Calculated properties

formula & case & theory & remark & energy relative to the wurtzite phase [meV per formula unit] \\
\hline
Sc-doped zinc-blende Zn$_{0.67}$Mg$_{0.33}$O (8.33% of cation sites) with 4.17% compensating cation vacancies & σ = 0, single SQS configuration, Zn$_{26}$Mg$_{16}$Sc$_4$O$_{48}$ & DFT-r2SCAN & not checked against measurements & 58.2 \\
Be+Zr co-substituted GaN in the zinc blende structure (cation site fractions: Be 8.33%, Zr 8.33%) & σ = 0, single SQS configuration, Ga$_{40}$Be$_4$Zr$_4$N$_{48}$ & HSE06 on r²SCAN+rVV10 geometries & not checked against measurements & 13.6 \\
rock salt GaN with Zn on 16.7% of the cation sites and Ge on 16.7% of the cation sites & stress-free, one quasi-random Ga32Zn8Ge8N48 cell & DFT (LDA) & the same calculation in r2SCAN+rVV10 missed its lab check & 784.8 \\
sphalerite-structure AlN:Fe (16.7 at.% of cations) & σ = 0, single SQS configuration, Al$_{40}$Fe$_8$N$_{48}$ & DFT (LDA) & not checked against measurements; an electronic state is unsure; a structure wasn't relaxed in its final electronic state & -43.2 \\
La-doped rocksalt ZnO with La on 12.5% of cation sites and charge-compensating cation vacancies on 6.25% & σ = 0, single SQS configuration, Zn$_{39}$La$_6$O$_{48}$ & r²SCAN+rVV10 & this method missed its lab check & 122.4 \\
Si-doped zinc-blende Zn$_{0.67}$Mg$_{0.33}$O (4.17% of cation sites) with 4.17% compensating cation vacancies & σ = 0, single SQS configuration, Zn$_{28}$Mg$_{16}$Si$_2$O$_{48}$ & HSE06 on r²SCAN+rVV10 geometries & not checked against measurements & 46.3 \\
rock salt-type AlN:Ga,Gd (4.17% Ga, 4.17% Gd, relative to all cations) & σ = 0, single SQS configuration, Al$_{44}$Ga$_2$Gd$_2$N$_{48}$ & DFT (LDA) & the same calculation in r2SCAN+rVV10 missed its lab check & 274.0 \\
Cr-doped rocksalt GaN with 8.33% of the cation sites substituted & σ = 0, single SQS configuration, Ga$_{44}$Cr$_4$N$_{48}$ & DFT-PBEsol & the same calculation in r2SCAN+rVV10 missed its lab check; an electronic state is unsure & 670.6 \\